First-principles data

* Pt interstitial in a-Ni50Ta50, starting positions at the largest voids, after relaxation, mean over sites: r²SCAN (remark: a learned potential made the glass) Pt Bader charge at the local minimum -1.44 e, V_Bader(Pt) at the energy minimum 19.8 Å^3, on-site magnetic moment of platinum in its relaxed configuration 0 Bohr magnetons, nearest-neighbour distance from Pt at its equilibrium position 2.51 angstrom
* HfO2:Y (Pca2₁, 6.25% cation-site substitution, 1.56% of O sites vacant for charge balance), Hf30Y2O63 SQS supercell, one configuration, matched to the polar phase's (111) plane at +3% biaxial strain, own lowest-energy orientation: r2SCAN+rVV10 ECN of Y 6.4, average bond length lav of Y 2.279 angstrom, ECN of Hf 6.4, average bond length lav of Hf 2.136 angstrom, ECN of O 3.3, average bond length lav of O 2.143 angstrom
* bare β-Ga2O3(010), Cl atom (bonded to 2 Ga of the surface) of the adsorbed product of the step TiCl4 → TiCl3* + Cl*, coverage 0.73 per nm²: r2SCAN ΔSCF on r2SCAN+rVV10 geometries (remark: its lab check passed, but had no case like this; the surface is metastable, as it has a lower form; the product may have lower forms) Cl 2p3/2 core-level binding energy (CLBE, from the surface's pre-adsorption vacuum level, aligned to one measured peak) 205.37 eV
* bare (111)-oriented nickel surface, ordered monolayer of the phosphonic acid C10H6F17O3P (R-PO(OH)2 → RPO3H* + ½ H2, R = 1H,1H,2H,2H-perfluorodecyl), 2.4 molecules/nm², 1 per cell: rev-vdW-DF2 (remark: not checked against measurements; uncertain by about 0.2 μB) Δμ_spin of the ferromagnetic slab (coated − uncoated) 0.2 μB per molecule
* non-crystalline SiO2 bearing 4.1 surface OH groups per nm², reaction O-H* + O-GeMe3* → (O)2GeMe2* + CH4 (later ligand exchange; following O-H* + GeMe4 → O-GeMe3* + CH4; the grafted Ge is bonded to one O of the surface), cell area 1.45 nm²: HSE06-D3(BJ)//r2SCAN+rVV10 (remark: not checked against measurements; one patch of a glass that a learned potential made) reaction energy ΔE with the products at infinite separation -0.12 eV, surface reaction energy before desorption of the gaseous product -0.25 eV, volatile by-product desorption energy 0.13 eV
* orthorhombic Pmc2₁ MgZnO2 with In at 1.3×10²¹ cm⁻³ on 6.25% of Mg sites, ordered alloy, periodically repeated neutral dopants, lattice constants fixed at the undoped r2SCAN values, no SOC: LAK on r2SCAN geometries (remark: not checked against measurements) doping-induced valence band edge shift (aligned at the host cores) -0.038 eV, fraction of spectral weight preserved at the valence band edge 97 %, proportion of the VBM wavefunction residing on In 0.2 %, conduction-band shift ΔEc relative to the undoped crystal, aligned at the host cores -0.282 eV, Bloch character retained by the conduction band edge 94 %, In contribution to the conduction band minimum 12 %
* wurtzite gallium nitride (P6_3mc), vacancy–manganese complex (v_N–Mn_Ga), charge +2, spin 3/2, about Cs symmetry, nucleus: Ga with 3 N at 1.89 Å, 3.45 Å from the atom with the most spin: HSE06 (remark: may be spin-contaminated) ⁶⁹Ga quadrupole coupling constant 88.6 MHz, quadrupole asymmetry parameter 0.02, spin-up minus spin-down electron count in the atom's Voronoi cell -0.135 electrons, s-orbital spin population in the atom's PAW sphere -0.001 electrons, l = 1 component of the spin population in the atom's PAW sphere -0.032 electrons, Nd↑ − Nd↓ in the atom's PAW sphere -0.007 electrons
* intermediate in the aqueous oxidation of the Si-Si bond of SiF3-Si(OH)3 (a cluster model of silicon) by peracetic acid, 3 further explicit waters, etchant at 1 mol/L, multistep oxidation; at this point: adduct: ωB97M-V/SMD//B3LYP-D4 Si–Si(leaving group) Wiberg bond index 0.77, IAO net charge q(Si) of the central atom 1.57 e, intrinsic atomic orbital (IAO) charge of the departing silicon 1.46 e, Wiberg bond order of the new Si–O bond 0.49
* Si(100)-(2×1), with one F on each dimer atom, surface F atom (bonded to Al of the adsorbate; 1.0 Å below the adsorbate-free surface's top heavy atom) beside reacted AlEt3 (split into C4H10AlF (with F from the slab, on F) and C2H5 (on Si)), coverage 0.85 per nm²: PBEsol ΔSCF on r2SCAN+rVV10 geometries (remark: its lab check passed, but had no case like this; other products may be lower) F 1s core-level binding energy (CLBE, from the surface's pre-adsorption vacuum level, aligned to one measured peak) 690.57 eV
* Si3N4 on polar-face GaN, N atom (bonded to 1 Si at 1.94 Å and 3 Ga at 1.98 to 2.12 Å; 1.9 Å from the defect's centre; 0.6 Å into the GaN from the interface at the N face (000-1) of GaN) at a Si dangling bond (backed by three N) (charge +1; 0.6 Å into the amorphous Si3N4 from the interface at the N face (000-1) of GaN) in a stack: HSE06 ΔSCF (remark: atoms' shifts narrowly missed their lab check; one small model of the interface) ΔBE (N 1s, same atom, with defect minus without) 1.84 eV
* rock-salt magnesium oxide, magnesium-site mercury (Hg_Mg), total spin moment of 0 μB in the 0 charge state and 1 μB in the -1 charge state: r²SCAN (remark: such values missed their lab check) photoluminescence linewidth at 0 K for recombination of a valence-band hole with the defect in charge state -1 0.72 eV
* borosilicate glass with a 4:15 molar ratio of boron to silicon (model composition Si30B8O72), one He atom: PBE0-D3(BJ) on r2SCAN+rVV10 geometries (remark: not checked against measurements; the glass is a bond-switching model) energy barrier for permeation from the gas phase to the highest saddle point on the most favourable path through the glass, median across 5 simulation cells 0.20 eV, median migration energy Em of 5 model cells (deepest site to the peak of the lowest-barrier path across the glass) 0.26 eV
* the reaction Mo((CH3)3CN)2Cl2* → Mo((CH3)3CN)2Cl* + Cl* on Mo(110) precovered with 2.3 (CH3)3CN per nm², 1.75 nm² cell: harmonic transition-state theory on RPBE//rev-vdW-DF2 (remark: the saddle has no imaginary mode on a rigid slab; may be too fast, as any rise to the separated fragments isn't counted) common logarithm of the reaction probability per surface collision from the gas phase at 300 °C, layer blocking not included -23.9
* chlorinated monoclinic HfO2(-111) with 2.3 terminal and 6.9 bridging Cl per nm², recoil ejection of HfCl3 from the surface, 17.21 eV outward normal kick, whole HfCl3 moiety with shared ligands, anchored by 4 Hf-O and 5 Cl-Hf bonds, Hf 2.16 Å below the highest atom, 1.31 nm² cell, 0 K, 1 trajectory: r2SCAN molecular dynamics (remark: may be off, as the trajectory didn't conserve energy well) potential energy change at 160.53 fs 10.78 eV, potential energy change at 199.53 fs 10.81 eV, potential energy change at 238.53 fs 10.99 eV, potential energy change at 280.53 fs 11.33 eV, potential energy change at 325.53 fs 11.69 eV, potential energy change at 370.52 fs 11.63 eV
* wurtzite AlN (P63mc), Si on Al's site next to a vacancy of N, net spin 1 μB at charge -1 and 0 μB at charge -2, in a metastable form at charge -1: r²SCAN (remark: one charge is never the lowest (negative U)) total mass-weighted distortion ΔQ (-1/-2) 2.37 amu^½ Å, largest atomic displacement between the -1 and -2 charge states 0.34 angstrom
* Br-covered GaAs(110) at a coverage of 1.5 Br atoms/nm², starting from the clean surface, 1.35 nm² supercell: r2SCAN+rVV10 (remark: from a provisional projection) mean ICOHP in the starting surface of the arsenic–gallium back bonds that remain intact, surface As subsequently bonded to 1 added Br -5.25 eV, post-modification mean ICOHP of surviving back bonds to Ga at surface As bonded to 1 added Br -4.69 eV
* Co(0001) with no preadsorbed species, band of the symmetric Co-Cl stretch of Cl bonded to three Co (mixed with the motion of the slab's own bonds; one mode per cell) at the reacting site after the step MoO2Cl2 → MoO2Cl* + Cl*, 0.8 nm² surface cell: rev-vdW-DF2 (remark: the product may have lower forms) average length of the bonds undergoing the stretching vibration 2.329 angstrom
* β-silicon nitride, titanium–carbon complex (Ti_Si–C_Si), charge -1, spin 1/2, about Cs symmetry, nucleus: Si with 4 N at 1.71 to 1.73 Å, 3.15 Å from the atom with the most spin: DD-PBE0 on HSE06 geometries (remark: the isotropic part lacks core polarization) ²⁹Si Fermi contact term -7.61 MHz, silicon-29 dipolar hyperfine coupling constant (A∥ − A_iso)/2 -0.76 MHz
* diamond (carbon), aluminum–aluminum complex (Al_C–Al_C), charge +1, spin 1/2, about Cs symmetry, nucleus: Al with 9 C at 1.78 to 2.13 Å and 1 Al at 2.19 Å, part of the defect, 3.56 Å from the atom with the most spin: PBEsol on HSE06 geometries ²⁷Al CQ 9.46 MHz, spin-up minus spin-down electron count in the atom's Voronoi cell 0.005 electrons
* free-standing (110)-cut membrane of rutile-structured SnO2 (P42/mnm) comprising 4 cationic layers, 2×1 cell, 1 × (3 O replaced by 2 N) on each face per 43 Å² cell: r2SCAN+rVV10 (remark: not checked against measurements) cation layer 1–2 spacing (surface layer = 1, avg. of both sides) 3.363 angstrom, cation layer 2–3 spacing (surface layer = 1, avg. of both sides) 3.366 angstrom
* V_O in a-In-Ga-Zn-O (In:Ga:Zn = 3:1:1), mean over 3 O sites surrounded by 4 In, EF at the conduction-band minimum, referenced to ½O2: HSE06 (remark: a learned potential made the glass; not checked against measurements) energy of formation for charge state +2 2.79 eV
* the gas-phase abstraction Sn(CH3)4 + Br → Sn(CH2)(CH3)3 + HBr: ωB97M-V//ωB97X-D3(BJ) heat of reaction ΔH at 298 K 71.6 kJ/mol, Gibbs free energy of the products relative to the reactants at 100 °C and 1 bar 50.0 kJ/mol, Gibbs free energy of the products relative to the reactants at 200 °C and 1 bar 44.1 kJ/mol, Gibbs free energy of the products relative to the reactants at 300 °C and 1 bar 38.2 kJ/mol, Gibbs free energy of the products relative to the reactants at 400 °C and 1 bar 32.3 kJ/mol
* hydroxylated monoclinic ZrO2(001), with 7.5 bridging OH per nm², band of the symmetric Mo-O stretch of O bonded to Mo and two Zr (mixed with the skeletal bend at Zr bonded to seven O; skeletal bend at Zr bonded to six O; one mode per cell) at the reacting site after the step O-H* + MoO2Cl2 → O-MoO2Cl* + HCl, 1.1 nm² cell: rev-vdW-DF2 (remark: not checked against measurements; the product may have lower forms; less sure, as it couples to atoms that were held) infrared band strength per cell for out-of-plane polarisation 87 km/mol
* Al2O3/Si(001) interface, Si atom (bonded to 2 O at 1.70 to 1.72 Å and 2 Si at 2.34 to 2.36 Å; 4.4 Å from the defect's centre; 0.6 Å into the Si from the interface) at interstitial H (charge +1; 1.5 Å into the amorphous Al2O3 from the interface) in a stack: HSE06 ΔSCF (remark: atoms' shifts narrowly missed their lab check; one small model of the interface; the frozen core made Si's shifts 12% too large in test molecules) ΔBE (Si 2p, same atom, with defect minus without) 0.31 eV
* gas-phase dissociation Te(NEt2)(OH) → Te(NEt2) + OH: ωB97M-V//ωB97X-D3(BJ) (remark: not checked against measurements) bond cleavage energy at 0 K 2.71 eV
* pristine anatase TiO2(101), surface O atom (bonded to 2 Ti, and to Mg of the adsorbate; level with the adsorbate-free surface's top heavy atom; one of 2 alike) beside intact adsorbed MgCp2, at a coverage of 0.86/nm²: r2SCAN ΔSCF on r2SCAN+rVV10 geometries (remark: its lab check passed, but had no case like this; partly dissociated, with a bond stretched by over 18%) O 1s core-level binding energy (CLBE, from the surface's pre-adsorption vacuum level, aligned to one measured peak) 535.56 eV, O 1s binding energy shift relative to the substrate peak -0.02 eV, initial-state contribution to the O 1s core-level shift relative to the substrate peak -0.23 eV, final-state (screening) contribution to the O 1s binding energy shift from the substrate line 0.21 eV
* ZrO2:In (Pca2₁, 6.25% cation-site substitution, 1.56% of O sites vacant for charge balance), (111) film with εxx = εyy = -2% in the film plane, one Zr30In2O63 SQS supercell, homogeneous reversal via space group Pbcm, O atoms traversing the cation planes: r²SCAN (remark: not checked against measurements) transition-state energy for polarization switching, relative to the initial polar state 139.4 meV per formula unit, relative energy of the reversed state (initial state = 0, dopants not redistributed) 8.1 meV per formula unit, ferroelectric polarization Ps along c, half of the total reversal 2P_s 67.4 μC/cm²
* amorphous 1:3:6 indium-gallium-zinc oxide, O atom (neighbours Ga at 1.82 Å (which has 4 O), Zn at 1.91 Å (4 O), In at 2.08 Å (4 O); 3.29 Å from the defect) at an O vacancy holding two H (charge 0; as two H on metals; the missing O was bonded to 4 Zn; nearest metals Zn at 1.8 Å, Zn at 2.1 Å, Zn at 2.4 Å, Zn at 2.8 Å and Ga at 3.4 Å): HSE06 ΔSCF on r2SCAN geometries (remark: not checked against measurements; a learned potential made the glass) XPS chemical shift ΔEb of the O 1s level relative to its mean in the defect-free film 0.52 eV
* Ge(001)-(2×1):H, reaction GeH3SiH3(g) + H* → GeH3* + SiH4(g) (exchange with a surface group; the two bonds swap partners) at a surface Sn atom next to Ge, 2.56 nm² supercell: r2SCAN+rVV10 TS distance between the Ge and Sn atoms that become bonded 3.22 angstrom, TS distance between the Si and H atoms that become bonded 1.63 angstrom, d(Ge–Si) at the TS (bond cleaved) 2.72 angstrom, d(Sn–H) at the TS (bond cleaved) 2.05 angstrom, lower bound on the imaginary vibrational wavenumber of the transition state 290 cm^-1
* N2H4 adsorbed on Rh(100): optB88-vdW//rev-vdW-DF2 (remark: the same calculation in rev-vdW-DF2 missed its lab check on binding energies) harmonic-oscillator adsorption free energy at 10 Pa, 200 °C -0.36 eV, harmonic-oscillator adsorption free energy at 10 Pa, 300 °C -0.10 eV, harmonic-oscillator adsorption free energy at 10 Pa, 400 °C 0.15 eV
* amorphous 2:1:3 indium-gallium-zinc oxide, O atom (neighbours Zn at 1.94 Å (which has 3 O), Zn at 1.97 Å (3 O), Zn at 2.01 Å (4 O), Zn at 2.06 Å (4 O); 3.24 Å from the defect) at an O vacancy (charge 0; the missing O was bonded to 2 In and 2 Zn; nearest metals In at 1.3 Å, Zn at 2.1 Å, In at 2.4 Å, Zn at 3.1 Å and Zn at 3.1 Å): r²SCAN (remark: such values missed their lab check; a learned potential made the glass) oxygen-17 quadrupolar coupling C_Q -3.02 MHz, η (EFG) 0.31
* O vacancy close to the GaN(0001)/Al2SiO5 interface, at 3.7 Å from interface 2 into amorphous Al2SiO5 (GaN (000-1), N face, against Al2SiO5), site bonded to 1 Al plus 1 Si: r²SCAN (remark: one site in one model; one charge is only metastable; includes a wider rearrangement of the stack; not converged with the cell's size; a lower structure may be missing; the same calculation in HSE06 missed its lab check) thermodynamic charge transition level ε(+2/+1) referenced to the GaN valence band maximum 2.99 eV, thermodynamic charge transition level ε(+2/0) referenced to the GaN valence band maximum 2.63 eV